r²SCAN predicts that Cd3MgSe4 (space group R3m, no. 160) has a mean electron mass of 0.13 electron masses.